{"compound": "Li3NpV2S6", "space_group": "C2/m", "method": "DFT (r2SCAN)", "formation energy from the elements [eV per atom]": -1.6}
{"compound": "KPb2IrO6", "space_group": "Pnnm", "method": "DFT (r2SCAN)", "formation energy from the elements [eV per atom]": -1.2}
{"compound": "tetragonal Fe1 Ga2 Mn1 Pt4", "space_group": "P4/mmm", "method": "DFT (r2SCAN)", "formation energy from the elements [eV per atom]": -0.6}
{"compound": "tetragonal La2 Ni2 O5", "space_group": "P4_2/m", "method": "r2SCAN+U", "formation energy from the elements [eV per atom]": -2.5}